[HSE] MgAl₂Se₄ (magnesium aluminum selenide) (No. 121): calculated energy band gap = 3.12 eV
[r²SCAN+rVV10] Mg₃AsP (No. 156): modulus of rigidity = 28 GPa, Young's modulus = 74 GPa
[r²SCAN+rVV10] PbSn₃O₈ (lead tin oxide) (No. 71), (110) facet: γ_surf = 1.53 J m⁻²
[HSE06 with spin-orbit coupling] Hg₃O₂ (mercury oxide) (No. 155): CBM k-linear spin-splitting strength (HSE06+SOC) = 0.24 eV Å, HSE06-calculated overall uniaxial share of spin polarisation at the conduction band edge = 37 %, Eg^dir − Eg (HSE06+SOC) = 0.16 eV, overall uniaxial spin fraction at the valence band maximum in HSE06 = 66 %, ΔE_valley (VBM, HSE06) = 0.000 meV, Rashba-like share of the spin pattern at the bottom of the conduction band (HSE06 hybrid functional) = 2 %
[r²SCAN+D4] SiB2C4SOClF27 (P1): crystal density = 2.17 g cm⁻³, E_hull (compound itself excluded from the hull) = 11 meV/atom
[GGA-PBEsol] TaCrGe (P-62m), (10-11) surface, no spin: E_vac − EF = 3.98 eV
[r²SCAN] ZnTi₅B₃N₂ (No. 63): V/N = 10.4 Å³ per atom
[r²SCAN] MgCu6Ga6 (Immm): modulus of rigidity = 44 GPa, Young's modulus = 118 GPa